Crystal & System & Theory & Remark & Core-level Si 2p3/2 binding energy (from the vacuum level of the adsorbate-free surface, calibrated to one measured line) [eV] & Core-level Si 2p3/2 binding-energy shift (relative to the substrate's own line) [eV] \\
\hline
(101) face of alpha-cristobalite SiO$_2$ carrying 4.9 hydroxyls per square nanometre as single silanols & surface Si atom (bonded to 3 O, and to O of the adsorbate; 1.8 Å below the adsorbate-free surface's top heavy atom) beside reacted HCHO (turned into CH3O2 (with OH from the slab, on Si)), coverage 0.61 per nm² & PBEsol ΔSCF on r²SCAN+rVV10 geometries & its lab check passed, but had no case like this; other products may be lower & 108.31 & -0.09 \\